Computed values

According to hybrid DFT (HSE06), a thin (010)-oriented layer of Ag5Cu (thickness ≈ 8 Å, indexed as {11-20} in the underlying hexagonal cell, Au substituted for the outermost Ag) has a computed band gap of 0.00 eV. At the hybrid DFT (HSE06) level, the Ti3Pd7 (100) surface [C2/m] (t_film = 20.6 Å) shows a computed band gap of 0.00 eV. According to DFT (r2SCAN), a thin (110)-oriented layer of TiTaMoIr (~9 Å thick, outermost Ir replaced by Co) has a computed band gap of 0.00 eV. When bulk RbSb (P212121) is measured, the band gap is 0.88 eV. According to hybrid DFT (HSE06), the RbSb (001) surface [P212121] (t_film = 6.4 Å) has a computed band gap of 1.33 eV.